We ran r²SCAN+rVV10 on a (100)-oriented surface of GaPd2LaGe (space group P4/nmm, No. 129) (8.6 Å film) and found that its density of states within about 0.2 eV of the Fermi level is 0.568 states/eV per atom.